crystal  space group  system  method  remark  result
surface reaction CH$_2$C(CH$_2$)N(a) → CH$_2$CN(a) + CH$_2$(a) over Ni-terminated Ni$_2$Si(100) (δ phase, axes b < a < c)  -  -  r2SCAN+rVV10//rev-vdW-DF2  not checked against measurements  reaction energy (each species adsorbed separately) 0.46 eV
alpha-Al$_2$O$_3$  -  $\mathrm{Zn_{Al}}$-$\mathrm{H_{i}}$, charge 0, C1 symmetry, atom: the defect's H, with 1 O as neighbours  r2SCAN  -  distance H···O (to the nearest acceptor that the O-H faces) 1.75 Å; distance O···O (to the nearest acceptor that the O-H faces) 2.71 Å; angle O-H···O (to the nearest acceptor that the O-H faces) 163 degrees
single Ta atom on freestanding 1H-MoTe$_2$ monolayer with one Te vacancy in the top Te layer  -  adatom arriving from the upper side, at its relaxed position, 62-atom periodic layer  r2SCAN+rVV10  -  highest filled level relative to the vacuum (on the atom's side) -4.40 eV; lowest empty level relative to the vacuum (on the atom's side) -3.83 eV
amorphous InGaZnO_x (In/Ga/Zn molar ratio 3/2/1)  -  Ga atom (neighbours O at 1.82, 1.85 and 1.87 Å; nearest metal In at 3.01 Å; 1.54 Å from the defect) with the most spin in its sphere at an O vacancy (charge +1; the missing O was bonded to 3 In and 1 Ga; nearest metals Ga at 1.5 Å, In at 1.9 Å, In at 2.3 Å, In at 2.9 Å and Ga at 3.7 Å)  LAK on r2SCAN geometries  not checked against measurements; a learned potential made the glass; the isotropic part lacks core polarization; this form is never the stable one in HSE06  isotropic ⁶⁹Ga hyperfine coupling 917 MHz; principal ⁶⁹Ga hyperfine value (smallest in size) 857 MHz; principal ⁶⁹Ga hyperfine value (middle in size) 861 MHz; principal ⁶⁹Ga hyperfine value (largest in size) 1034 MHz
isolated Mo⁰–La⁰ atom pair  -  pair energy minus the sum of the isolated-atom energies, lowest state found  scalar-relativistic CCSD(T)  not checked against measurements; less sure, as one determinant describes the pair poorly  interaction energy (0.9 Å apart) 410.1 eV; interaction energy (2.2 Å apart) -2.229 eV
isolated F⁰–Mg⁰ atom pair  -  unrestricted formalism, lowest electronic state obtained  scalar-relativistic r2SCAN  -  net number of unpaired spins (0.4 Å apart) 3; net number of unpaired spins (0.45 Å apart) 1; net number of unpaired spins (0.5 Å apart) 1; net number of unpaired spins (0.6 Å apart) 1; net number of unpaired spins (0.7 Å apart) 1; net number of unpaired spins (0.8 Å apart) 1
bare m-HfO$_2$($\bar{1}$11) surface  -  ordered monolayer of the carboxylic acid C19H38O2 (R-COOH → RCOO* + H*, R = octadecyl, H* on a surface anion), molecular coverage 4.58 nm⁻², 2 per periodic cell  BEEF-vdW on rev-vdW-DF2 geometries  this kind of calculation missed its lab check; such changes were mostly too negative  change in work function on coating (the step in the vacuum level, with no band bending) -1.40 eV
hexagonal MgAuGa  P$\bar{6}$2m, hexagonal  structure optimized with r2SCAN  HSE06  -  product ρλ of resistivity and mean free path (constant mean free path, along a) 15.4 ×10⁻¹⁶ Ω m²; product ρλ of resistivity and mean free path (constant mean free path, along c) 11.9 ×10⁻¹⁶ Ω m²; product ρλ of resistivity and mean free path (constant mean free path, from the conductivity's mean over directions) 14.0 ×10⁻¹⁶ Ω m²
a 5-atom Cu cluster on bare TiN(111), ending in Ti  -  unreacted with the surface  r2SCAN+rVV10  this method missed its lab check; a larger cell may hold a lower, longer shape; the program warned about an electronic state; the slab's magnetism may be an artefact  energy of the heaped or upright form less the flat-lying form 1.20 eV
cyclo[C(C(C)(CH$_3$))CCC(CH)CHCH]_ad + O_ad → cyclo[C(C(C)(CH$_3$))CCC(C)CHCH]_ad + OH_ad on the (0001) surface of Ru  -  -  harmonic transition-state theory on RPBE//rev-vdW-DF2  -  log10 of the forward rate constant in s⁻¹ (200 °C, per site at unit coverages) -3.1; log10 of the forward rate constant in s⁻¹ (300 °C, per site at unit coverages) -0.2; log10 of the forward rate constant in s⁻¹ (400 °C, per site at unit coverages) 1.9; log10 of the backward rate constant in s⁻¹ (300 °C, per site at unit coverages) 4.5
PO adsorbate on Rh(211)  -  -  rev-vdW-DF2  -  shortest bond from adsorbate O to surface Rh 2.35 Å; shortest bond from adsorbate P to surface Rh 2.33 Å; O-P bond length within the adsorbate 1.54 Å
gaseous MoF(NH2)⁻  -  anion of: amidofluoromolybdenum  ωB97M-V//ωB97X-D3(BJ)  a ground state's spin is unsure  ground-state spin multiplicity 4